5-layer stack of BN in Ab Ba Cb Ba Ab stacking, stacking listed bottom to top, anions in uppercase
functional: HSE06 on r2SCAN+rVV10 geometries
remark: not checked against measurements
vacuum-aligned CBM at M (top-side vacuum reference): -1.012 eV
contribution of layer 1 from the bottom to the conduction band minimum: 14 %
contribution of layer 2 from the bottom to the conduction band minimum: 24 %
contribution of layer 3 from the bottom to the conduction band minimum: 25 %
contribution of layer 4 from the bottom to the conduction band minimum: 24 %
contribution of layer 5 from the bottom to the conduction band minimum: 14 %

5-layer stack of MoS2 in AbA BcB CaC AbA CaC stacking, stacking listed bottom to top, anions in uppercase
functional: r2SCAN+rVV10
remark: not checked against measurements
CBM at K vs. vacuum (top surface): -4.495 eV
contribution of layer 1 from the bottom to the conduction band minimum: 100 %
contribution of layer 2 from the bottom to the conduction band minimum: 0.00 %
contribution of layer 3 from the bottom to the conduction band minimum: 0.00 %
contribution of layer 4 from the bottom to the conduction band minimum: 0.00 %
contribution of layer 5 from the bottom to the conduction band minimum: 0.00 %

5-layer stack of WS2 in AbA BcB AbA BaB CbC stacking, stacking listed bottom to top, anions in uppercase
functional: rev-vdW-DF2 with spin-orbit coupling
remark: not checked against measurements
CB edge position (0.53 of the way from the zone centre to K) vs. top vacuum level: -4.291 eV
contribution of layer 1 from the bottom to the conduction band minimum: 3 %
contribution of layer 2 from the bottom to the conduction band minimum: 7 %
contribution of layer 3 from the bottom to the conduction band minimum: 19 %
contribution of layer 4 from the bottom to the conduction band minimum: 39 %
contribution of layer 5 from the bottom to the conduction band minimum: 33 %